Simulation summary

Formula & Symmetry & Case & Functional & Result \\
\hline
tetragonal double perovskite CdO6Sr2W & No. 87 & start: r²SCAN, carriers: electrons & G0W0 from r2SCAN, with spin-orbit coupling where it matters, averaged at 300 K, over all directions & average electron effective mass m_e* from G0W0 2.203 m_0 \\
BLa2Rh6 & No. 225 & - & r2SCAN with the coupling to phonons & Sommerfeld coefficient γ (r2SCAN, SOC-corrected where applicable) 22.93 mJ/(mol K²) \\
CrGe2LiO6 & No. 15 & start: r²SCAN & G0W0 from r2SCAN & E_g (G0W0/r2SCAN) 4.49 eV; smallest same-spin direct gap from G0W0 on top of r²SCAN 4.58 eV; splitting between majority- and minority-spin conduction band minima in r²SCAN-based G0W0 0.19 eV; quasiparticle spin splitting of the VB edge in r²SCAN-based G_0W_0 1.86 eV \\
BaGa2S6Si & No. 1 & - & r2SCAN & total magnetic moment per atom 0.00 μ_B/atom \\
CaMg8Cu4 & I4/mmm & - & r2SCAN & K_0 55 GPa \\
Br4HoRb (110) surface & No. 15 & - & r2SCAN+rVV10 & specific surface energy 0.08 J m-2 \\
GeO2Sc2 & No. 139 & - & r2SCAN+rVV10 & K_0 86 GPa \\
Ba3SbBO3 & P63/mmc & - & Boltzmann equation in r2SCAN & proportion of the phonon thermal conductivity due to interband tunnelling at room temperature in r2SCAN 6.90 %; lattice thermal conductivity anisotropy ratio κ_max/κ_min at room temperature (BTE, r2SCAN) 1.14; lattice thermal conductivity along the least conductive direction at room temperature (BTE, r2SCAN) 1.67 W m-1 K-1; average frequency-normalised phonon broadening at room temperature at the r2SCAN level 3.3 %; mean κ_lat at room temperature obtained by solving the phonon Boltzmann equation with r2SCAN force constants 1.83 W m-1 K-1 \\